r2SCAN-D4/SMD//B3LYP-D4 with no outer waters predicts that the aqueous equilibrium [In(C3H4N2)2(H2O)4]³⁺ + C3H4N2 ⇌ [In(C3H4N2)3(H2O)3]³⁺ + H2O (ligand, in any protonation state: imidazole) (remark: the same calculation in ωB97M-V/SMD missed its lab check; the method's mean absolute error on like measurements is 10.1 log units) has a log10 of the binding constant at 25 °C of 4.9.
PBE0-D3(BJ)/SMD//B3LYP-D4 with no outer waters gives [Mn(C2H7NO)(H2O)4]²⁺ + C2H7NO = [Mn(C2H7NO)2(H2O)2]²⁺ + 2 H2O (aqueous) (ligand, in any protonation state: ethanolamine) (remark: the same calculation in ωB97M-V/SMD missed its lab check; the method's mean absolute error on like measurements is 10.0 log units) a log10 of the binding constant at 25 °C of 4.6.
r2SCAN-D4/SMD//B3LYP-D4 with 12 explicit outer waters gives the formation of [V(C5H7O2)(H2O)4]²⁺ and 2 H2O from [V(H2O)6]³⁺ and C5H7O2⁻ in aqueous solution (ligand, in any protonation state: acetylacetonate) (remark: the same calculation in ωB97M-V/SMD missed its lab check; the method's mean absolute error on like measurements is 2.9 log units) a log10 of the binding constant at 25 °C of 14.6.
LC-ωPBE-D3(BJ)/SMD//B3LYP-D4 with no outer waters predicts that the aqueous-phase ligand substitution [Ge(H2O)4]²⁺ + C2H3O2⁻ → [Ge(C2H4O2)(OH)(H2O)]⁺ + 2 H2O (ligand, in any protonation state: acetate) (remark: the same calculation in ωB97M-V/SMD missed its lab check; the method's mean absolute error on like measurements is 10.4 log units) has a log10 of the binding constant at 25 °C of 18.5.
PBE0-D3(BJ)/SMD//B3LYP-D4 with 12 explicit outer waters predicts that the aqueous equilibrium [Cr(C6H4O2)(H2O)4]⁺ + C6H4O2²⁻ ⇌ [Cr(C6H4O2)2(H2O)2]⁻ + 2 H2O (ligand, in any protonation state: catecholate) (remark: the same calculation in ωB97M-V/SMD missed its lab check; the method's mean absolute error on like measurements is 3.3 log units) has a log10 of the binding constant at 25 °C of 17.7.
r2SCAN-D4/SMD//B3LYP-D4 with no outer waters predicts that the formation of [MnBr(H2O)5]⁺ from [Mn(H2O)6]²⁺ and Br⁻ in water with loss of H2O (remark: the same calculation in ωB97M-V/SMD missed its lab check; the method's mean absolute error on like measurements is 10.1 log units) has a log10 of the binding constant at 25 °C of 7.1.
ωB97M-V/SMD//B3LYP-D4 with 12 explicit outer waters gives the formation of [Ga(C6H8N3O2)(H2O)3]²⁺ and 3 H2O from [Ga(H2O)6]³⁺ and C6H8N3O2⁻ in aqueous solution (ligand, in any protonation state: L-histidinate) (remark: this method missed its lab check; the method's mean absolute error on like measurements is 2.5 log units) a log10 of the binding constant at 25 °C of 13.7 and a standard Gibbs energy of reaction at 25 °C of -78.1 kJ/mol.
LC-ωPBE-D3(BJ)/SMD//B3LYP-D4 with no outer waters gives the binding of C4H4O6²⁻ to [V(H2O)6]³⁺ in water to give [V(C4H4O6)(H2O)4]⁺ and 2 H2O (ligand, in any protonation state: L-tartrate) (remark: the same calculation in ωB97M-V/SMD missed its lab check; the method's mean absolute error on like measurements is 10.4 log units) a log10 of the binding constant at 25 °C of 22.3.
PBE0-D3(BJ)/SMD//B3LYP-D4 with 12 explicit outer waters predicts that the aqueous equilibrium [Hg(C2H3O2)(H2O)3]⁺ + C2H3O2⁻ + H2O ⇌ [Hg(C2H3O2)2(H2O)4] (ligand, in any protonation state: acetate) (remark: the same calculation in ωB97M-V/SMD missed its lab check; the method's mean absolute error on like measurements is 3.3 log units; a structure keeps a stray imaginary mode) has a log10 of the binding constant at 25 °C of 2.9.
PBE0-D3(BJ)/SMD//B3LYP-D4 with 12 explicit outer waters gives the aqueous equilibrium [Fe(H2O)6]³⁺ + C6H12NO4⁻ ⇌ [Fe(C6H12NO4)(H2O)2]²⁺ + 4 H2O (ligand, in any protonation state: bicinate) (remark: the same calculation in ωB97M-V/SMD missed its lab check; the method's mean absolute error on like measurements is 3.3 log units) a log10 of the binding constant at 25 °C of 14.8.
LC-ωPBE-D3(BJ)/SMD//B3LYP-D4 with no outer waters predicts that the aqueous complexation reaction [HfF3(H2O)5]⁺ + F⁻ = [HfF4(H2O)4]⁰ + H2O (remark: the same calculation in ωB97M-V/SMD missed its lab check; the method's mean absolute error on like measurements is 10.4 log units; a structure keeps a stray imaginary mode) has a log10 of the binding constant at 25 °C of 18.6.
LC-ωPBE-D3(BJ)/SMD//B3LYP-D4 with no outer waters gives the binding of C2O4²⁻ to [Mn(H2O)6]³⁺ in water to give [Mn(C2O4)(H2O)4]⁺ and 2 H2O (ligand, in any protonation state: oxalate) (remark: the same calculation in ωB97M-V/SMD missed its lab check; the method's mean absolute error on like measurements is 10.4 log units) a log10 of the binding constant at 25 °C of 33.0.
PBE0-D3(BJ)/SMD//B3LYP-D4 with no outer waters gives the reaction [ZnBr(H2O)5]⁺ + Br⁻ ⇌ [ZnBr2(H2O)2] + 3 H2O in aqueous solution (remark: the same calculation in ωB97M-V/SMD missed its lab check; the method's mean absolute error on like measurements is 10.0 log units) a log10 of the binding constant at 25 °C of 11.0.
DLPNO-CCSD(T)/CBS//B3LYP-D4 plus ωB97M-V/SMD solvation with no outer waters predicts that the aqueous equilibrium [Ag(C2H7NO)(H2O)]⁺ + C2H7NO ⇌ [Ag(C2H7NO)2]⁺ + H2O (ligand, in any protonation state: ethanolamine) (remark: the same calculation in ωB97M-V/SMD missed its lab check; the method's mean absolute error on like measurements is 9.5 log units) has a log10 of the binding constant at 25 °C of 6.5.
ωB97M-V/SMD//B3LYP-D4 with no outer waters predicts that the complexation equilibrium [Y(H2PO4)(H2O)7]²⁺ + H2PO4⁻ ⇌ [Y(H2PO4)2(H2O)6]⁺ + H2O in water (ligand, in any protonation state: phosphate) (remark: this method missed its lab check; the method's mean absolute error on like measurements is 9.3 log units) has a log10 of the binding constant at 25 °C of 8.6 and a standard Gibbs energy of reaction at 25 °C of -49.0 kJ/mol.
r2SCAN-D4/SMD//B3LYP-D4 with 12 explicit outer waters gives the aqueous equilibrium [Co(C2H4NO2)2(H2O)2] + C2H4NO2⁻ ⇌ [Co(C2H4NO2)3]⁻ + 2 H2O (ligand, in any protonation state: glycinate) (remark: the same calculation in ωB97M-V/SMD missed its lab check; the method's mean absolute error on like measurements is 2.9 log units) a log10 of the binding constant at 25 °C of 2.7.
ωB97M-V/SMD//B3LYP-D4 with 12 explicit outer waters gives the aqueous equilibrium [Ag(H2O)4]⁺ + Br⁻ ⇌ [AgBr(H2O)3] + H2O (remark: this method missed its lab check; the method's mean absolute error on like measurements is 2.5 log units) a log10 of the binding constant at 25 °C of 3.5 and a standard Gibbs energy of reaction at 25 °C of -20.1 kJ/mol.
r2SCAN-D4/SMD//B3LYP-D4 with 12 explicit outer waters predicts that the aqueous equilibrium [Co(H2O)6]²⁺ + C10H8N2 ⇌ [Co(C10H8N2)(H2O)4]²⁺ + 2 H2O (ligand, in any protonation state: 2,2′-bipyridine) (remark: the same calculation in ωB97M-V/SMD missed its lab check; the method's mean absolute error on like measurements is 2.9 log units) has a log10 of the binding constant at 25 °C of 11.8.
DLPNO-CCSD(T)/CBS//B3LYP-D4 plus ωB97M-V/SMD solvation with no outer waters gives the complexation equilibrium [Ge(H2O)4]²⁺ + H3SiO4⁻ ⇌ [Ge(H3SiO4)(H2O)3]⁺ + H2O in water (ligand, in any protonation state: silicate) (remark: the same calculation in ωB97M-V/SMD missed its lab check; the method's mean absolute error on like measurements is 9.5 log units) a log10 of the binding constant at 25 °C of 24.4.
LC-ωPBE-D3(BJ)/SMD//B3LYP-D4 with no outer waters predicts that the equilibrium between [V(H2O)6]³⁺ + C6H5O7³⁻ and [V(C6H5O7)(H2O)3] + 3 H2O in water (ligand, in any protonation state: citrate) (remark: the same calculation in ωB97M-V/SMD missed its lab check; the method's mean absolute error on like measurements is 10.4 log units) has a log10 of the binding constant at 25 °C of 39.9.
LC-ωPBE-D3(BJ)/SMD//B3LYP-D4 with no outer waters predicts that [Au(C3H4N2)(OH)](aq) + C3H3N2⁻(aq) ⇌ [Au(C3H3N2)2]⁻(aq) + H2O (ligand, in any protonation state: imidazole) (remark: the same calculation in ωB97M-V/SMD missed its lab check; the method's mean absolute error on like measurements is 10.4 log units) has a log10 of the binding constant at 25 °C of 10.6.
ωB97M-V/SMD//B3LYP-D4 with 12 explicit outer waters gives the aqueous equilibrium [Zn(NO3)2(H2O)4] + NO3⁻ ⇌ [Zn(NO3)3(H2O)3]⁻ + H2O (ligand, in any protonation state: nitrate) (remark: this method missed its lab check; the method's mean absolute error on like measurements is 2.5 log units) a log10 of the binding constant at 25 °C of -1.3 and a standard Gibbs energy of reaction at 25 °C of 7.4 kJ/mol.
ωB97M-V/SMD//B3LYP-D4 with 12 explicit outer waters gives the aqueous equilibrium [Ce(H2O)8]³⁺ + C4H2O4²⁻ ⇌ [Ce(C4H2O4)(H2O)8]⁺ (ligand, in any protonation state: maleate) (remark: this method missed its lab check; the method's mean absolute error on like measurements is 2.5 log units) a log10 of the binding constant at 25 °C of 4.6 and a standard Gibbs energy of reaction at 25 °C of -26.3 kJ/mol.
ωB97M-V/C-PCM//B3LYP-D4 with no outer waters predicts that the equilibrium between [Sc(H2O)7]³⁺ + C6H5O7³⁻ and [Sc(C6H5O7)(H2O)4] + 3 H2O in water (ligand, in any protonation state: citrate) (remark: the same calculation in ωB97M-V/SMD missed its lab check) has a log10 of the binding constant at 25 °C of 50.0.
ωB97M-V/C-PCM//B3LYP-D4 with no outer waters gives the aqueous equilibrium [Ce(C3H2O4)2(H2O)4]⁻ + C3H2O4²⁻ ⇌ [Ce(C3H2O4)3(H2O)2]³⁻ + 2 H2O (ligand, in any protonation state: malonate) (remark: the same calculation in ωB97M-V/SMD missed its lab check) a log10 of the binding constant at 25 °C of 11.5.
DLPNO-CCSD(T)/CBS//B3LYP-D4 plus ωB97M-V/SMD solvation with no outer waters predicts that the aqueous equilibrium [Rh(NH3)3(H2O)3]³⁺ + NH3 ⇌ [Rh(NH3)4(H2O)2]³⁺ + H2O (remark: the same calculation in ωB97M-V/SMD missed its lab check; the method's mean absolute error on like measurements is 9.5 log units) has a log10 of the binding constant at 25 °C of 11.6.
DLPNO-CCSD(T)/CBS//B3LYP-D4 plus ωB97M-V/SMD solvation with no outer waters predicts that the aqueous complex-formation reaction Pd(C2H4NO2)(H2O)2⁺ + C2H4NO2⁻ = Pd(C2H4NO2)2⁰ + 2 H2O (ligand, in any protonation state: glycinate) (remark: the same calculation in ωB97M-V/SMD missed its lab check; the method's mean absolute error on like measurements is 9.5 log units; a structure keeps a stray imaginary mode) has a log10 of the binding constant at 25 °C of 21.9.
r2SCAN-D4/SMD//B3LYP-D4 with no outer waters predicts that [Rh(NH3)2(H2O)4]³⁺ + NH3 ⇌ [Rh(NH3)3(H2O)3]³⁺ + H2O in water (remark: the same calculation in ωB97M-V/SMD missed its lab check; the method's mean absolute error on like measurements is 10.1 log units) has a log10 of the binding constant at 25 °C of 12.6.
r2SCAN-D4/SMD//B3LYP-D4 with no outer waters gives [Fe(C2H8N2)(H2O)4]²⁺ + C2H8N2 = [Fe(C2H8N2)2(H2O)2]²⁺ + 2 H2O (aqueous) (ligand, in any protonation state: ethylenediamine) (remark: the same calculation in ωB97M-V/SMD missed its lab check; the method's mean absolute error on like measurements is 10.1 log units) a log10 of the binding constant at 25 °C of 8.4.
LC-ωPBE-D3(BJ)/SMD//B3LYP-D4 with no outer waters gives the aqueous equilibrium [Sc(H2O)7]³⁺ + Cl⁻ ⇌ [ScCl(H2O)5]²⁺ + 2 H2O (remark: the same calculation in ωB97M-V/SMD missed its lab check; the method's mean absolute error on like measurements is 10.4 log units) a log10 of the binding constant at 25 °C of 11.6.
ωB97M-V/SMD//B3LYP-D4 with no outer waters gives the anation of [Rh(H2O)6]³⁺ by C2H2N3⁻ in aqueous medium to yield [Rh(C2H3N3)(OH)(H2O)4]²⁺ and H2O (ligand, in any protonation state: 1,2,4-triazole) (remark: this method missed its lab check; the method's mean absolute error on like measurements is 9.3 log units) a log10 of the binding constant at 25 °C of 27.8 and a standard Gibbs energy of reaction at 25 °C of -158.6 kJ/mol.
r2SCAN-D4/SMD//B3LYP-D4 with 12 explicit outer waters gives the ligand substitution [VO(H2O)5]²⁺ + SO4²⁻ ⇄ [VO(SO4)(H2O)4]⁰ + H2O in aqueous medium (ligand, in any protonation state: sulfate) (remark: the same calculation in ωB97M-V/SMD missed its lab check; the method's mean absolute error on like measurements is 2.9 log units; a structure keeps a stray imaginary mode) a log10 of the binding constant at 25 °C of 4.2.